DFT results

r2SCAN+rVV10 predicts that LaB₆(111) [Pm3̄m] on As₂Te₃(100) [C2/m] has a shortest distance across the interface of 3.01 Å and a dipole potential step across the interface of -0.31 eV.